We ran r2SCAN on the (010) orthorhombic NiCoB surface [No. 46] (4.9 Å film) and found that its net magnetization is 0.46 μ_B/atom.
When monoclinic MoBaAs2O8 [No. 12] is calculated with PBEsol, the net magnetization is 0.16 μ_B/atom.
When a sheet of alpha-TiCl3 (2 layers) is calculated with LDA, the net magnetization is 0.25 μ_B/atom.
When the (010) orthorhombic NiFeB2 surface [No. 38] (5.7 Å film) is calculated with RPBE, the net magnetization is 0.33 μ_B/atom.
We ran PBEsol on rhombohedral Ti2NiMn3O8 [No. 166] (remark: not the ground state) and found that its net magnetization is 1.18 μ_B/atom.
When a sheet of rhombohedral NiClI [No. 160] (3 layers) is calculated with LDA, the net magnetization is 0.58 μ_B/atom.
When a (110) film of AlTi (about 8 Å thick ({100} on the underlying cubic axes), with Pt for the outermost Al) is calculated with r2SCAN, the net magnetization is 0.35 μ_B/atom.
When the (110) surface of L10 CoPt [P4/mmm] (5.6 Å film) is calculated with PBE, the net magnetization is 1.22 μ_B/atom.
We ran PBE on a (0001) film of Al (about 12 Å thick, with Co for the outermost Al) and found that its net magnetization is 0.45 μ_B/atom.
We ran r2SCAN on the (110) surface of L10 NiFe [P4/mmm] (8.7 Å film) and found that its net magnetization is 1.77 μ_B/atom.
When CoNiCu [I4mm] is calculated with PBE, the net magnetization is 0.74 μ_B/atom.
We ran AM05 on the (11-20) surface of AgCrTe2 [P-3m1] (6.3 Å film) and found that its net magnetization is 0.75 μ_B/atom.